DFT results

Compound  System  Method  Remark  Lower limit of log10 of the uptake rate on Ru(0001) over that on hydroxylated Si3N4 at 150 °C  Lower limit of log10 of the uptake rate on Ru(0001) over that on hydroxylated Si3N4 at 250 °C  Lower limit of log10 of the uptake rate on Ru(0001) over that on hydroxylated Si3N4 at 350 °C  Upper limit of log10 of the uptake rate on Ru(0001) over that on hydroxylated Si3N4 at 150 °C  Upper limit of log10 of the uptake rate on Ru(0001) over that on hydroxylated Si3N4 at 250 °C  Upper limit of log10 of the uptake rate on Ru(0001) over that on hydroxylated Si3N4 at 350 °C
bare Ru(0001) versus β-Si3N4(0001) with 6.0 OH and 6.0 NH per nm²  initial uptake of tricarbonyl(trimethylenemethane)ruthenium after the inhibitor (dimethylamino)trimethylsilane (100 Pa; a full layer wherever it stays), precursor at 10 Pa  transition-state theory on optB88-vdW//r2SCAN+rVV10 (no better than guessing on published processes)  r2SCAN+rVV10 missed its lab check on sticking probabilities; first steps on ideal surfaces, not a film's selectivity; the limits are for a further step that takes 1 s or no time; the slab has a lower form; this approach missed its lab check on selectivity; uptake on Ru(0001) is rough; uptake on hydroxylated Si3N4 is rough  10.8  8.6  7.1  19.2  15.3  12.6